| compound | system | method | remark | result |
|---|---|---|---|---|
| the gas-phase ion-pair formation e⁻ + Sn(SH) → Sn⁺ + SH⁻ + e⁻ | - | ωB97M-V//ωB97X-D3(BJ) | not checked against measurements | thermochemical reaction threshold ΔE(0 K) 7.74 eV |
| β-Si3N4(0001) with 6.0 NH2 and 6.0 NH per nm², then modified (added HCl: 0.7 per nm²) | recoil ejection of Cl from the surface, kick along the outward normal to the Cl atom, which has no covalent bonds to the surface and is outermost, 1.50 nm² cell at 0 K, one trajectory after a recoil of 5.736 eV | r2SCAN molecular dynamics | - | net potential-energy increase ΔEp after 10.3 fs 0.22 eV; net potential-energy increase ΔEp after 19.3 fs 0.60 eV; net potential-energy increase ΔEp after 28.3 fs 0.99 eV; net potential-energy increase ΔEp after 38.8 fs 1.36 eV; net potential-energy increase ΔEp after 49.3 fs 1.66 eV |
| Ca-doped tetragonal PbTiO3 (Ca on the Pb site at a head-to-tail 90° (101) domain wall) | one defect per 89 Å² of domain wall, in charge state 0, at reduced coordinates (0, 0, 0) of the nonpolar parent cell | r2SCAN+rVV10 | - | shortest bond length of Ca at its most favourable position at the domain wall 2.42 Å; Ca Bader charge at the energetically favored wall site 1.63 e; minimum bond length at Ca in the domain where the defect is lowest in energy 2.41 Å; Bader charge of Ca in its preferred domain 1.63 e |
| the gas-phase reaction AlH2(SiH3) → AlH2 + SiH3 | - | a collision-limit estimate on ωB97M(2)//PBE0-D3(BJ) | not checked against measurements | upper bound on log10(k∞/s⁻¹) at 200 °C -15.4; upper bound on log10(k∞/s⁻¹) at 300 °C -9.9; upper bound on log10(k∞/s⁻¹) at 400 °C -5.9 |